First-principles data

Within optB88-vdW//rev-vdW-DF2, the elementary step HCOOH* ⟶ COOH* + H* on a Ru(0001) surface precovered with 4-isopropyltoluene at 0.6 nm⁻² (1.59 nm² cell, cymene: p-cymene) (remark: the same calculation in rev-vdW-DF2 missed its lab check on clean surfaces' barriers; any barrier to entering the layer is left out) is found to have an energy of the transition state relative to the gas-phase reactant of -0.48 eV.

Within r2SCAN ΔSCF, an In atom (with a share of the trapped electrons; neighbours O at 2.11, 2.12, 2.15 and 2.35 Å; nearest metal In at 3.05 Å; 4.42 Å from the defect) at interstitial H (charge -1; as a hydroxyl; nearest metals In at 2.6 Å, In at 2.7 Å, In at 2.8 Å, In at 2.8 Å and In at 2.9 Å) in a-In2O3 (remark: not checked against measurements; a learned potential made the glass; metals trap two of the electrons, and in HSE06 such forms are almost never as stable as charge +1; includes a lasting rearrangement of the glass; without the cell's charged background, about 0.2 eV higher per unit of positive charge) is found to have a core-level In 3d binding-energy shift (relative to its element's mean in the defect-free film) of -0.04 eV.

A vanadium substitutional on B in c-BP (Δμ_i = 0 for all elements, relative to the elemental phases) was studied in r2SCAN with HSE06 band edges (remark: not checked against measurements), where its formation energy with Fermi level in mid gap equals 3.35 eV and its most stable charge with Fermi level in mid gap equals 0.00 e.

Within r2SCAN+rVV10 on r2SCAN geometries, one impact of a neutral 50 eV Ar atom on (100) face of TiN with no adsorbed species (normal incidence, impact parameter 1.08 Å to a topmost N and 1.12 Å to Ti at 0.2 Å below the top, T = 0 K, at maximum force on the projectile) (remark: not checked against measurements; one trajectory, not a mean) is found to have a potential energy (relative to the slab at rest and the projectile far away) of 22.91 eV.

the reaction Si2H6* → 2 SiH3* on Si-terminated tetragonal WSi2(112) precovered with 4.8 CH3 per nm² (A = 1.24 nm²) was studied in RPBE//rev-vdW-DF2 (remark: not checked against measurements), where its reaction energy (each species adsorbed separately) equals 1.10 eV.

CH3O adsorbed on Ir(211) precovered with 12.8 F per nm² (1.09 nm² cell) was studied in rev-vdW-DF2 (remark: this method missed its lab check on clean surfaces; the layer rearranges into a higher form than its reference, and a lower one may exist), where its formation energy (against CH4(g), H2O(g) and H2(g)) equals 1.02 eV and its change in adsorption energy from the clean surface (positive if weaker) equals 0.76 eV.

CH2NH2(a) → CH2(a) + NH2(a), Ti5Si3(0001), Si/Ti termination was studied in optB88-vdW//rev-vdW-DF2 (remark: the same calculation in rev-vdW-DF2 missed its lab check; the program warned about an electronic state), where its activation barrier from the adsorbed reactant equals 0.66 eV.

The etch step (*Si)2(*SiH)CH + H2O2(g) → (*Si)(*SiH)CH(OH) + *Si(OH) (H2O2 breaking the C-Si back bond; C in place of the reacting Si atom) on H/Si(100)-(2×1) with H-Si-Si-H dimers (in-plane cell area of 1.18 nm²) was studied in r2SCAN+rVV10 (remark: its k-points omit Γ, so the gap may be too wide), where its calculated gap of the thin slab with its surface states (before the step) equals 1.65 eV and its calculated gap of the thin slab with its surface states (after the step, with any gaseous product gone) equals 1.84 eV.

Ga on Al's site next to a vacancy of Al in wurtzite AlN (space group P63mc) (charge 0, spin 3/2, about Cs symmetry, nucleus: Al with 4 N at 1.87 to 1.89 Å, 1.88 Å from the atom with the most spin, mean of 2 alike) was studied in r2SCAN on HSE06 geometries, where its quadrupole coupling eQVzz/h of ²⁷Al equals 2.82 MHz and its net spin on the atom (in its Voronoi cell) equals 0.002 electrons.

Within r2SCAN+rVV10, an MFM capacitor at 0 V (ferroelectric: tetragonal P4mm PbZr0.5Ti0.5O3 (001), both electrodes: Al (001)) (16 cation planes thick, ending in (Zr,Ti)O2 below and PbO above, ordered alloy, fcc Al strained to fit the film, abrupt single-domain model, polarized away from the top interface, planes counted from the interface that the polarization points away from) (remark: not checked against measurements) is found to have a mean cation Bader charge in cation plane 1 of 1.27 e, a mean cation Bader charge in cation plane 2 of 2.44 e, a mean cation Bader charge in cation plane 3 of 1.40 e, a mean cation Bader charge in cation plane 4 of 2.46 e, a mean cation Bader charge in cation plane 5 of 1.40 e and a mean cation Bader charge in cation plane 6 of 2.46 e.

tetragonal (P42/nmc) Hf0.75Zr0.25O2 with Gd on 12.5% of the cation sites and compensating vacancies on 3.12% of the O sites (stress-free, one quasi-random Hf21Zr7Gd4O62 cell) was studied in r2SCAN+rVV10 (remark: nearer to cubic than to tetragonal), where its effective coordination number of Gd equals 7.8, its mean bond length of Gd equals 2.351 Å, its effective coordination number of Hf equals 6.7, its mean bond length of Hf equals 2.142 Å, its effective coordination number of Zr equals 7.1 and its mean bond length of Zr equals 2.160 Å.

Within LAK on r2SCAN geometries, a Zn atom (neighbours O at 1.85, 1.90 and 1.95 Å; nearest metal Ga at 2.85 Å; 2.48 Å from the defect) at an O vacancy (charge +2; the missing O was bonded to 2 Ga and 1 Zn; nearest metals Ga at 1.9 Å, Ga at 2.1 Å, Zn at 2.5 Å, Ga at 3.4 Å and Ga at 3.5 Å) in amorphous Ga-Zn oxide (Ga:Zn = 2:1) (remark: such values missed their lab check; a learned potential made the glass) is found to have a quadrupole coupling C_Q of ⁶⁷Zn of 47.8 MHz and a field-gradient asymmetry η of 0.64.

the reaction of Al(CH3)2Cl with HBr to form Al(CH3)2Br and HCl in the gas phase was studied in r2SCAN-D4//ωB97X-D3(BJ), where its reaction enthalpy at 298 K equals 1.9 kJ/mol.

Within HSE06 on r2SCAN geometries, an O atom (bonded to 4 In; 2.99 Å from the defect) at an O vacancy (charge +2; the missing O was bonded to 4 In and 1 Zn; nearest metals Zn at 2.3 Å, In at 2.4 Å, In at 2.4 Å, In at 2.5 Å and In at 2.8 Å) in amorphous In-Zn oxide (In:Zn = 2:1) (remark: such values missed their lab check; a learned potential made the glass; includes a lasting rearrangement of the glass) is found to have a quadrupole coupling C_Q of ¹⁷O of 3.67 MHz.

one P atom on suspended h-BN monolayer with 6 O atoms substituted at the rim of a four-atom vacancy made of one N and its three neighbours was studied in r2SCAN+rVV10 (remark: the atom probably desorbs more easily than it passes; assumes that the spin changes freely), where its zero-point correction to the barrier to pass through the sheet from where it lands equals 0.02 eV.

Within PBE0-D3(BJ)/SMD//B3LYP-D4, the aqueous conversion of Si(OH)3(OCH2CH3) and H3PO4 into CH3CH2OH and Si(OH)3(OP(O)(OH)2) (1 mol dm⁻³ in pure water, undissociated forms, no explicit solvent) (remark: checked against only a few measurements) is found to have a Gibbs energy of reaction at 25 °C of -3.3 kJ/mol.

Within r2SCAN+rVV10//rev-vdW-DF2, SiClI(ads) → SiCl(ads) + I(ads) on C54-TiSi2(131) (Si/Ti termination, a < b < c) (remark: the same calculation in rev-vdW-DF2 missed its lab check; no saddle was found on the path; further bonds break past the saddle) is found to have an energy of the proposed path's top above the adsorbed reactant of 0.00 eV.

Within r2SCAN on HSE06 geometries, a S–H defect pair (S_As–H_i) in AsGa (charge +1, spin 1/2, about C3v symmetry, nucleus: As with 4 Ga at 2.44 to 2.45 Å, 8.52 Å from the atom with the most spin, mean of 3 alike) (remark: this charge is never the stable one; the isotropic part lacks core polarization; in a test radical the isotropic part was over 25% off the all-electron value) is found to have an isotropic ⁷⁵As hyperfine coupling a of 25.4 MHz and an axial ⁷⁵As hyperfine coupling b (A∥ = a + 2b) of 5.17 MHz.

Within DFT-r2SCAN, Ca on Ga's site next to interstitial F in wurtzite GaN (space group P63mc) (charge -1, C1 symmetry, local vibrational mode: the 6th highest of 9, in a phonon gap) (remark: its lab check passed, but had no case like this) is found to have a harmonic wavenumber of 458 cm-1 and a harmonic wavenumber (¹⁵N in place of ¹⁴N at an N 2.27 Å from the defect's F) of 449 cm-1.

the splitting of adsorbed CH3NH into adsorbed CH3N and one hydrogen adatom on the silicon-terminated (210) face of HfSi (axis lengths b < c < a) was studied in rev-vdW-DF2, where its N-H distance in the transition state (breaking bond) equals 1.38 Å, its magnitude of the transition state's imaginary frequency (rigid slab) equals 1265 cm-1, its net Bader charge on the adsorbate in the transition state equals -1.20 e and its zero-point correction to the forward barrier equals -0.18 eV.

Within PBE0-D3(BJ)/SMD//B3LYP-D4, the aqueous cleavage of the Si-H bond of Si(OH)-H on an edge of a ten-atom cage cut from silicon and capped with H, as on a (100) face (a cluster model of silicon) by OH⁻ with N(CH3)4⁺ (3 further explicit waters, etchant at 1 mol/L, its parts already together, associative path) (remark: this method missed its lab check; the change with temperature is unreliable) is found to have a log10 of the Eyring rate per bond in s⁻¹ (80 °C, 1 mol/L of preassociated etchant) of 4.6.

Ag in an interstitial position (Ag_i) in ceria (CeO2) (Δμ_i = 0 for all elements, relative to the elemental phases) was studied in rev-vdW-DF2 with HSE06 band edges (remark: a lower state may be missing; not checked against measurements), where its formation energy with Fermi level in mid gap equals 2.94 eV and its most stable charge with Fermi level in mid gap equals 1 e.

Within r2SCAN molecular dynamics, one impact of a neutral 25 eV Ar atom on surface-fluorinated monoclinic HfO2(-111) (F areal density 18.3 nm⁻²) (θ = 55°, impact parameters 1.85 Å to F at 1.2 Å above the top and 0.91 Å to F at 0.9 Å above the top, T = 0 K, depth z positive into the slab from the highest host atom, z < 0 above it) (remark: the total energy wasn't well conserved; one trajectory, not a mean) is found to have a kinetic energy of the slab (at 1.2 fs) of 0.00 eV, a kinetic energy of the slab (at 7.1 fs) of 0.00 eV, a kinetic energy of the slab (at 13 fs) of 0.00 eV, a kinetic energy of the slab (at 18.9 fs) of 0.00 eV, a kinetic energy of the slab (at 24.8 fs) of 0.00 eV and a kinetic energy of the slab (at 30.8 fs) of 0.04 eV.

Within DD-RSH-CAM, K in an interstitial position (K_i) in 2H-MoSe2 (space group P63/mmc, hexagonal) is found to have a distance from the K atom to its nearest neighbour, Se (charge +1) of 2.76 Å.